Formula & Case & Method & Remark & Result \\
\hline
amorphous InGaZnO4 & Zn atom (bonded to 4 O at 1.90 to 2.01 Å), defect-free, quenched sample 6 & r²SCAN & such values missed their lab check; a learned potential made the glass & quadrupole coupling C_Q of ⁶⁷Zn -20.4 MHz; field-gradient asymmetry η 0.72 \\
non-crystalline In–Ga–Zn oxide with [In]:[Ga]:[Zn] = 2:1:2 & Zn atom (bonded to 4 O; 3.57 Å from the defect) at an O vacancy holding one H (charge -1; as H on metal; the missing O was bonded to 3 In; nearest metals In at 2.1 Å, In at 2.1 Å, In at 2.2 Å, Ga at 3.3 Å and In at 3.3 Å) & r²SCAN & such values missed their lab check; a learned potential made the glass; metals trap two of the electrons, and in HSE06 such forms are almost never as stable as charge +1 & quadrupole coupling C_Q of ⁶⁷Zn 15.3 MHz; field-gradient asymmetry η 0.30 \\
non-crystalline In–Ga–Zn oxide with [In]:[Ga]:[Zn] = 3:1:1 & Zn atom (bonded to 5 O; 2.21 Å from the defect) at an O vacancy (charge +2; the missing O was bonded to 2 In and 2 Zn; nearest metals Zn at 2.2 Å, In at 2.4 Å, In at 2.5 Å, Zn at 2.7 Å and Ga at 3.4 Å) & r²SCAN & such values missed their lab check; a learned potential made the glass & quadrupole coupling C_Q of ⁶⁷Zn 24.3 MHz; field-gradient asymmetry η 0.89 \\
non-crystalline In–Ga–Zn oxide with [In]:[Ga]:[Zn] = 2:1:1 & Zn atom (bonded to 5 O at 1.93 to 2.21 Å), defect-free, quenched sample 5 & r2SCAN with semicore states & such values missed their lab check; a learned potential made the glass & quadrupole coupling C_Q of ⁶⁷Zn -26.4 MHz \\
non-crystalline In–Ga–Zn oxide with [In]:[Ga]:[Zn] = 2:1:3 & Zn atom (bonded to 4 O; 3.82 Å from the defect) at an O vacancy holding one H (charge +1; as H on metal; the missing O was bonded to 1 In, 2 Ga and 1 Zn; nearest metals Ga at 1.8 Å, Zn at 2.0 Å, Ga at 2.3 Å, In at 2.6 Å and In at 3.3 Å) & LAK on r2SCAN geometries & such values missed their lab check; a learned potential made the glass & quadrupole coupling C_Q of ⁶⁷Zn -32.0 MHz \\
non-crystalline In–Ga–Zn oxide with [In]:[Ga]:[Zn] = 1:1:4 & Zn atom (bonded to 5 O; 3.29 Å from the defect) at an O vacancy (charge 0; the missing O was bonded to 1 In, 1 Ga and 2 Zn; nearest metals Ga at 1.6 Å, Zn at 1.7 Å, In at 2.4 Å, Zn at 2.6 Å and Zn at 3.3 Å) & r²SCAN & such values missed their lab check; a learned potential made the glass; the sign means little, as η is near 1 & quadrupole coupling C_Q of ⁶⁷Zn 25.9 MHz; field-gradient asymmetry η 0.92 \\
amorphous In-Zn-O with In:Zn = 1:1 & Zn atom (bonded to 4 O at 1.89 to 2.01 Å), defect-free, quenched sample 4 & r2SCAN with semicore states & such values missed their lab check; a learned potential made the glass & quadrupole coupling C_Q of ⁶⁷Zn 25.6 MHz \\
amorphous Ga-Zn-O with Ga:Zn = 1:5 & Zn atom (bonded to 4 O; 3.94 Å from the defect) at an O vacancy holding one H (charge -1; as H on metal; the missing O was bonded to 2 Ga and 1 Zn; nearest metals Ga at 1.7 Å, Zn at 1.8 Å, Ga at 2.5 Å, Zn at 3.1 Å and Zn at 3.3 Å) & LAK on r2SCAN geometries & such values missed their lab check; a learned potential made the glass; metals trap two of the electrons, and in HSE06 such forms are almost never as stable as charge +1 & quadrupole coupling C_Q of ⁶⁷Zn 20.6 MHz \\
amorphous In-Zn-O with In:Zn = 1:5 & Zn atom (bonded to 4 O; 3.91 Å from the defect) at an O vacancy (charge +2; the missing O was bonded to 4 Zn; nearest metals Zn at 2.1 Å, Zn at 2.5 Å, Zn at 2.6 Å, Zn at 2.7 Å and Zn at 3.7 Å) & r²SCAN & such values missed their lab check; a learned potential made the glass; includes a lasting rearrangement of the glass & quadrupole coupling C_Q of ⁶⁷Zn -20.2 MHz; field-gradient asymmetry η 0.83 \\
non-crystalline In–Ga–Zn oxide with [In]:[Ga]:[Zn] = 1:2:1 & Zn atom (bonded to 5 O; 3.44 Å from the defect) at an O vacancy holding one H (charge +1; as H on metal; the missing O was bonded to 1 In, 2 Ga and 1 Zn; nearest metals Zn at 1.9 Å, In at 2.0 Å, Ga at 2.4 Å, Ga at 2.9 Å and Ga at 3.2 Å) & LAK on r2SCAN geometries & such values missed their lab check; a learned potential made the glass; includes a lasting rearrangement of the glass; the sign means little, as η is near 1 & quadrupole coupling C_Q of ⁶⁷Zn -16.4 MHz \\
amorphous In-Zn-O with In:Zn = 1:3 & Zn atom (bonded to 4 O; 3.25 Å from the defect) at an O vacancy holding two H (charge 0; as two H on metals; the missing O was bonded to 1 In and 3 Zn; nearest metals Zn at 2.1 Å, Zn at 2.1 Å, Zn at 2.3 Å, In at 2.3 Å and Zn at 3.2 Å) & LAK on r2SCAN geometries & such values missed their lab check; a learned potential made the glass & quadrupole coupling C_Q of ⁶⁷Zn 17.4 MHz \\
amorphous Ga-Zn-O with Ga:Zn = 2:1 & Zn atom (neighbours O at 1.87, 1.91, 2.08 and 2.10 Å; nearest metal Ga at 2.68 Å; 2.24 Å from the defect) at interstitial H (charge +1; as a hydroxyl; nearest metals Zn at 2.2 Å, Zn at 2.4 Å, Zn at 2.5 Å, Ga at 2.7 Å and Zn at 2.9 Å) & LAK on r2SCAN geometries & such values missed their lab check; a learned potential made the glass & quadrupole coupling C_Q of ⁶⁷Zn -35.0 MHz; field-gradient asymmetry η 0.61 \\
amorphous In-Ga-Zn oxide (In:Ga:Zn = 4:2:3) & Zn atom (bonded to 4 O; 3.09 Å from the defect) at an O vacancy holding two H (charge +2; as one H on metal and a hydroxyl; the missing O was bonded to 3 In; nearest metals In at 2.0 Å, In at 2.2 Å, In at 2.2 Å, Ga at 3.0 Å and Zn at 3.1 Å) & HSE06 on r2SCAN geometries & such values missed their lab check; a learned potential made the glass & quadrupole coupling C_Q of ⁶⁷Zn 21.3 MHz \\
non-crystalline In–Ga–Zn oxide with [In]:[Ga]:[Zn] = 5:1:3 & Zn atom (bonded to 4 O at 1.95 to 2.05 Å), defect-free, quenched sample 1 & HSE06 on r2SCAN geometries & such values missed their lab check; a learned potential made the glass & quadrupole coupling C_Q of ⁶⁷Zn 17.6 MHz \\
non-crystalline In–Ga–Zn oxide with [In]:[Ga]:[Zn] = 2:2:1 & Zn atom (bonded to 4 O; 3.69 Å from the defect) at interstitial H (charge -1; as a hydroxyl; nearest metals In at 2.6 Å, In at 2.6 Å, In at 2.8 Å, Zn at 3.1 Å and In at 3.2 Å) & LAK on r2SCAN geometries & such values missed their lab check; a learned potential made the glass; metals trap two of the electrons, and in HSE06 such forms are almost never as stable as charge +1; includes a lasting rearrangement of the glass & quadrupole coupling C_Q of ⁶⁷Zn 16.9 MHz \\
non-crystalline In–Ga–Zn oxide with [In]:[Ga]:[Zn] = 4:1:1 & Zn atom (bonded to 4 O; 2.60 Å from the defect) at interstitial H (charge +1; as a hydroxyl; nearest metals In at 2.6 Å, Zn at 2.6 Å, In at 2.7 Å, In at 2.8 Å and Ga at 3.2 Å) & r²SCAN & such values missed their lab check; a learned potential made the glass & quadrupole coupling C_Q of ⁶⁷Zn 25.2 MHz; field-gradient asymmetry η 0.65 \\
non-crystalline In–Ga–Zn oxide with [In]:[Ga]:[Zn] = 1:4:1 & Zn atom (bonded to 5 O; 3.76 Å from the defect) at interstitial H (charge +1; as a hydroxyl; nearest metals Ga at 2.5 Å, In at 2.7 Å, Ga at 2.8 Å, In at 3.1 Å and Ga at 3.2 Å) & LAK on r2SCAN geometries & such values missed their lab check; a learned potential made the glass; the sign means little, as η is near 1 & quadrupole coupling C_Q of ⁶⁷Zn -26.3 MHz \\
non-crystalline In–Ga–Zn oxide with [In]:[Ga]:[Zn] = 5:1:6 & Zn atom (neighbours O at 2.00, 2.00, 2.02, 2.05 and 2.44 Å; nearest metal Zn at 2.90 Å; 2.25 Å from the defect) at an O vacancy (charge +2; the missing O was bonded to 2 In and 2 Zn; nearest metals Zn at 2.3 Å, In at 2.4 Å, Zn at 2.5 Å, In at 2.6 Å and Zn at 3.0 Å) & HSE06 on r2SCAN geometries & such values missed their lab check; a learned potential made the glass; the sign means little, as η is near 1 & quadrupole coupling C_Q of ⁶⁷Zn -17.1 MHz; field-gradient asymmetry η 0.87 \\
non-crystalline In–Ga–Zn oxide with [In]:[Ga]:[Zn] = 1:3:6 & Zn atom (bonded to 4 O; 2.86 Å from the defect) at interstitial H (charge -1; as H on metal; nearest metals Zn at 1.7 Å, In at 1.9 Å, Zn at 2.8 Å, Zn at 2.9 Å and Zn at 3.2 Å) & r²SCAN & such values missed their lab check; a learned potential made the glass; usually not the lowest form at this charge & quadrupole coupling C_Q of ⁶⁷Zn 25.5 MHz; field-gradient asymmetry η 0.07 \\
non-crystalline In–Ga–Zn oxide with [In]:[Ga]:[Zn] = 3:1:2 & Zn atom (bonded to 4 O; 3.82 Å from the defect) at an O vacancy holding one H (charge +1; as H on metal; the missing O was bonded to 2 In and 2 Zn; nearest metals Zn at 1.8 Å, In at 2.1 Å, In at 2.5 Å, Zn at 2.6 Å and In at 3.1 Å) & r²SCAN & such values missed their lab check; a learned potential made the glass & quadrupole coupling C_Q of ⁶⁷Zn 19.6 MHz; field-gradient asymmetry η 0.68 \\
non-crystalline In–Ga–Zn oxide with [In]:[Ga]:[Zn] = 1:1:2 & Zn atom (bonded to 4 O at 1.95 to 2.01 Å), defect-free, quenched sample 3 & LAK on r2SCAN geometries & such values missed their lab check; a learned potential made the glass & quadrupole coupling C_Q of ⁶⁷Zn 14.3 MHz \\
amorphous Ga-Zn oxide (Ga:Zn = 1:2) & Zn atom (bonded to 4 O; 2.92 Å from the defect) at interstitial H (charge -1; as H on metal; nearest metals Ga at 1.6 Å, Zn at 1.8 Å, Zn at 2.8 Å, Ga at 2.9 Å and Ga at 2.9 Å) & HSE06 on r2SCAN geometries & such values missed their lab check; a learned potential made the glass; usually not the lowest form at this charge & quadrupole coupling C_Q of ⁶⁷Zn 15.4 MHz \\
amorphous In-Zn oxide (In:Zn = 2:1) & Zn atom (bonded to 5 O; 3.97 Å from the defect) at an O vacancy (charge 0; the missing O was bonded to 3 In; nearest metals In at 1.6 Å, In at 2.0 Å, In at 2.3 Å, In at 3.6 Å and In at 3.6 Å) & LAK on r2SCAN geometries & such values missed their lab check; a learned potential made the glass; it may ionize in a larger cell & quadrupole coupling C_Q of ⁶⁷Zn 11.1 MHz \\
amorphous In-Ga-Zn oxide (In:Ga:Zn = 1:3:2) & Zn atom (bonded to 4 O at 1.90 to 2.10 Å), defect-free, quenched sample 3 & r²SCAN & such values missed their lab check; a learned potential made the glass & quadrupole coupling C_Q of ⁶⁷Zn 14.5 MHz; field-gradient asymmetry η 0.82 \\